DFT results

ωB97M-V//ωB97X-D3(BJ) run on gas-phase dissociation GeH2(AsH3)⁻ (rearranged) → GeH2⁻ + AsH3 (remark: not checked against measurements) finished: dissociation energy at 0 K = 0.24 eV
ωB97M-V//ωB97X-D3(BJ) run on gas-phase dissociation TeCl(NEtMe)⁺ → Te(NEtMe)⁺ + Cl (remark: not checked against measurements; a ground state's spin is unsure; spin-contaminated; the ion is at best metastable) finished: dissociation energy at 0 K = 2.39 eV